* CSi9 [I-4m2], P_Si (site 1 of 5), 1 of 45 replaced: r²SCAN energy of substitution 0.05 eV
* Cu2ZnZr3 [Fd-3m]: GGA-PBEsol lattice parameter a 11.73 angstrom
* zircon-type ZrSiO4: HSE06@PBE theoretical band gap Eg 6.89 eV; vs experimental value: band gap = 6.5 eV (body-centred tetragonal, approximate experimental value)
* La3ScO6 [Amm2], F substituting for O (next to 5 La, 2 O and 1 Sc), 8.33% F: GGA-PBEsol theoretical width of the largest electronic gap close to EF 3.409 eV, theoretical energy gap between occupied and unoccupied states 0.000 eV
* HfN3Ti2 [I4/mmm]: GGA-PBEsol elastic constant C33 579.7 GPa, elastic constant C44 146.3 GPa, Poisson's ratio (Voigt–Reuss–Hill average) 0.236, polycrystalline P-wave velocity 7.828 km/s, polycrystalline transverse sound velocity 4.602 km/s, Debye temperature (elastic) 702.0 K
* NbO4Ti [Cmmm], (010)-oriented surface, film 3.4 angstroms in thickness: r²SCAN E_vac − EF 5.32 eV
* CsCl-type HgMn [Pm-3m], Va_Hg^×, supercell of 32 atoms, under mercury-rich conditions: PET-OMat-S (machine-learned potential) energy of formation 0.92 eV
* TiSiGe [P2/c]: SevenNet-0 (machine-learned potential) E_f -0.51 eV atom⁻¹